Calculated properties

| Formula | System | Functional | Remark | Electron potential energy step due to the dopant, SiO₂ side minus Si side [eV] |
|---|---|---|---|---|
| nitrogen impurity on the Si site at an abrupt Si(111)/SiO₂ interface | 1.95×10¹⁴ cm⁻² | HSE06 | another sort of site lies lower; includes band bending; an idealized interface; this method failed its lab check | -0.25 |